Crystal	System	Theory	Vacuum work function [eV]
D011 Al₃Ni(010) surface	Al-terminated, with NiAl beneath	r²SCAN	3.91